DFT results

beta-palladium hydride by r2SCAN -> hydrostatic bulk modulus 187 GPa